First-principles data

Crystal, Symmetry, System, Functional, Remark, Result
Zr2Cu5Al, Pbam, -, r2SCAN meta-GGA, -, free-carrier plasma energy without interband screening 3.53 eV; minimum unscreened plasma energy over polarizations 2.76 eV; position of the lowest plasmon resonance 14.53 eV; LSPR quality factor −ε′/ε″ (λ = 633 nm) 0.20; solar absorptance αs (opaque) 42 %; visible light transmittance of a 10 nm film 25 %
P4S3I2, I-42d, -, r²SCAN+rVV10, -, mean Bader charge on phosphorus atoms 0.51 e; mean Bader charge on sulfur atoms -0.60 e; mean Bader charge on iodine atoms -0.13 e
Sc12Ni5Bi, Immm, -, r2SCAN meta-GGA, -, net spin moment with SOC 1.60 μB per formula unit
ZnSnAs2, R3m, -, r²SCAN+rVV10, -, distance between the nearest zinc and arsenic atoms 2.43 angstrom; distance between the nearest tin and arsenic atoms 2.56 angstrom
Y4BSeS2, I-4m2, -, r2SCAN meta-GGA, -, average volume per atom 21.6 Å³/atom
MnCo3As4, P2/m, -, r2SCAN meta-GGA, "metallic, and in good metals electrons carry most of the heat", bulk/shear modulus ratio 1.77; longitudinal elastic wave velocity (vl) 5.09 km/s; shear sound velocity 2.89 km/s; average acoustic velocity 3.21 km/s; Debye temperature 391 K; minimum lattice thermal conductivity 1.0 W/(m K)
Ti4Mn3Au, P4/mmm, -, r2SCAN meta-GGA, -, "ħω_p 3.69 eV; rms band velocity at the Fermi level 3.58 ×10⁵ m/s; ρλ 14.4 ×10⁻¹⁶ Ω m²; ħω_p,min 3.68 eV; highest plasma frequency ωp in any direction 3.70 eV; resistivity–mean free path product along the best axis 13.7 ×10⁻¹⁶ Ω m²"
BaCu(SO4)2, P-1, -, r²SCAN+U, -, number of electrons in occupied 2p states per O atom 4.9; occupied O 2p band center relative to the valence band maximum -2.98 eV
LaCo2Zn3, Pmma, -, r2SCAN meta-GGA, -, computed band gap 0.00 eV
Ba2CoNi4Ge4, C2/m, -, r2SCAN meta-GGA, -, Co quadrupolar coupling magnitude 96.7 MHz; highest Co NQR frequency 20.7 MHz
Ta2Mn3Al, P6_3/mmc, -, r2SCAN meta-GGA, -, ε2^inter(3 eV) 19; ε2^inter(5 eV) 9.3
Mg2PaPuO8, Cmmm, -, r2SCAN meta-GGA, -, number of electrons in occupied 5f states per Pu atom 4.7; occupied Pu 5f band center relative to the valence band maximum -2.39 eV; number of electrons in occupied 2p states per O atom 4.7; occupied O 2p band center relative to the valence band maximum -2.70 eV
Mg4InSn5, P4/mmm, 119Sn Mössbauer spectrum, r2SCAN meta-GGA, -, site-averaged isomer shift δIS (CaSnO3 or SnO2 reference) 2.54 mm/s
RaSr2F6, I4/mmm, -, r²SCAN shifted to the HSE06 gap, -, absorption threshold for vertical transitions at α = 1 μm⁻¹ 8.27 eV; computed absorption onset relative to the band gap 0.29 eV; absorption threshold for vertical transitions at α = 10 μm⁻¹ 9.82 eV; direct contribution to the absorption coefficient at 589 nm 0.00 per μm; maximum theoretical PV efficiency for a 0.5-micrometer-thick absorber (direct absorption only) 0.0 %
ordered BaSe0.25S0.75, P2/m, -, r²SCAN+rVV10 shifted to the HSE06 gap, -, refractive index in the long-wavelength limit 2.16; high-frequency dielectric constant ε∞ 4.67; n(589 nm) 2.27; long-wavelength Δn 0.081; birefringence (λ = 589 nm) 0.131; absorption threshold for vertical transitions at α = 1 μm⁻¹ 2.97 eV
ZrZnSb2, P4/mmm, -, r2SCAN meta-GGA, -, computed fundamental gap including spin–orbit effects 0.00 eV
AgCd3Cl8, C2/m, -, r²SCAN+rVV10 shifted to the HSE06 gap, -, refractive index in the long-wavelength limit 2.10; high-frequency dielectric constant ε∞ 4.40; n(589 nm) 1.83; long-wavelength Δn 0.216; birefringence (λ = 589 nm) 0.265; absorption threshold for vertical transitions at α = 1 μm⁻¹ 1.38 eV
Sc3Au4Ge2Si2, Immm, -, r2SCAN meta-GGA, -, electronic density of states at the Fermi level N(EF) 0.21 per eV per atom
C22H16Cl2CuN8O8, P-1, -, r²SCAN+rVV10, -, mean Bader charge on copper atoms 1.18 e; mean Bader charge on carbon atoms 0.31 e; mean Bader charge on oxygen atoms -1.06 e; mean Bader charge on nitrogen atoms -1.02 e; mean Bader charge on hydrogen atoms 0.12 e; mean Bader charge on chlorine atoms 3.30 e
Nb4FeGe, P4/mcc, -, r2SCAN meta-GGA, -, number of electrons in occupied 4p states per Ge atom 2.9; occupied Ge 4p band centre relative to EF -3.79 eV
NiAu2F8, P21/c, -, r²SCAN+U, -, band gap pressure coefficient -36.9 meV/GPa; computed dE_g/d ln V 0.95 eV; computed change in the smallest direct energy gap per unit volumetric strain 0.65 eV; logarithmic volume derivative of the magnetic moment -0.02; hydrostatic bulk modulus 25.7 GPa
C8H6N4OS, P-1, -, r²SCAN+rVV10, -, conduction-band effective mass 4.60 mₑ
C12H10N2O3, P-1, -, r²SCAN+rVV10 shifted to the HSE06 gap, -, refractive index in the long-wavelength limit 1.82; high-frequency dielectric constant ε∞ 3.31; n(589 nm) 1.89; long-wavelength Δn 0.445; birefringence (λ = 589 nm) 0.534; V-number 13
Rb2PtO2, I4/mmm, -, r2SCAN meta-GGA, -, net spin moment 0.00 Bohr magnetons per atom